Computed values

GGA-PBE predicts that TaNb2TiN4 [R3m] has an E_f of -1.16 eV/atom.
GGA-PBE gives WS3 [Pm-3m] an E_f of -0.02 eV/atom.
PET-MAD-S 1.6+D3(BJ) (machine-learned potential) gives BaSiN2 [R3m] an E_f of -0.46 eV/atom.
GGA-PBE gives KScHf2O6 [Amm2] (remark: doubtful: it includes the strain energy of another functional's geometry) an E_f of -3.05 eV/atom.
MACE-MPA-0 (machine-learned potential) predicts that MoAl5 [R-3c] has an E_f of -0.25 eV/atom.
MACE-MPA-0 (machine-learned potential) predicts that YCuOTe [P3m1] has an E_f of -1.60 eV/atom.
LDA gives Cu2InGaO4 [C2/m] (remark: doubtful: it includes the strain energy of another functional's geometry) an E_f of -1.49 eV/atom.
revPBE+D3(BJ) gives InGaAl2Se6 [R3] (remark: doubtful: it includes the strain energy of another functional's geometry) an E_f of -0.61 eV/atom.
GGA-PBEsol gives Tl2InCl3 [Cmmm] an E_f of -0.90 eV/atom.
GGA-PBE predicts that ordered Sn0.375Ge0.0625Si0.5625 [R3m] has an E_f of 0.15 eV/atom.
PBE+U predicts that Ag3NiB2O6 [P21/c] has an E_f of -1.48 eV/atom.
GGA-PBE predicts that K2AgF4 (potassium tetrafluoroargentate(II)) [C2/m] has an E_f of -2.04 eV/atom.
GGA-PBEsol gives Pb2HfSnO6 [P4/mmm] (remark: doubtful: it includes the strain energy of another functional's geometry) an E_f of -2.12 eV/atom.
optB88-vdW gives YTaBr7Cl [P1] an E_f of -1.76 eV/atom.
GGA-PBE predicts that Cs2AgYCl6 [P4/mmm] has an E_f of -1.87 eV/atom.
r²SCAN predicts that VAl2Ge [P4/mmm] has an E_f of -0.06 eV/atom.
SevenNet-0 (machine-learned potential) gives InAgSn2O6 [I-42m] an E_f of -1.24 eV/atom.
AM05 predicts that ZrSiO4 [P2] (remark: doubtful: it includes the strain energy of another functional's geometry) has an E_f of -2.92 eV/atom. In the lab, ZrSiO4 (zircon, I41/amd) shows a formation enthalpy of -2033.4 kJ/mol.
GGA-PBE predicts that HfTaC2 [R-3m] (remark: doubtful: it includes the strain energy of another functional's geometry) has an E_f of -0.85 eV/atom.
rVV10 predicts that GaB3N2As2 [Pmm2] has an E_f of 0.14 eV/atom.
PET-MAD-S 1.6 (machine-learned potential) gives TiNbCN [P4/mmm] an E_f of -1.27 eV/atom.
PBE+D3(BJ) predicts that NbMo2WS8 [P-6m2] has an E_f of -1.04 eV/atom.
SevenNet-l3i5+D3(BJ) (machine-learned potential) gives SnGeSb4Te8 [P1] an E_f of -0.08 eV/atom.
GGA-PBE predicts that ordered Ga0.5Al0.5N [Cm] has an E_f of -0.91 eV/atom.
MACE-MPA-0+D3(BJ) (machine-learned potential) gives anti-Ruddlesden-Popper Sr4Sb2O [I4/mmm] an E_f of -1.68 eV/atom.
GGA-PBE gives AgNaCl2 [R-3m] (remark: doubtful: it includes the strain energy of another functional's geometry) an E_f of -1.13 eV/atom.
GGA-PBE predicts that CoAgSi2 [Pmn21] has an E_f of 0.04 eV/atom.
LDA gives Li2ZrSO6 [R3] (remark: doubtful: it includes the strain energy of another functional's geometry) an E_f of -2.33 eV/atom.
LDA predicts that Sr2MgReO6 [Fm-3m] (remark: doubtful) has an E_f of -2.86 eV/atom.
LDA predicts that CaLuNH2 [P-6m2] (remark: doubtful: it includes the strain energy of another functional's geometry) has an E_f of -0.50 eV/atom.
r²SCAN predicts that CaSnBi2 [P4/mmm] has an E_f of -0.37 eV/atom.
r²SCAN+D3(BJ) predicts that Rb3NbO8 [I-42m] (remark: doubtful: it includes the strain energy of another functional's geometry) has an E_f of -1.56 eV/atom.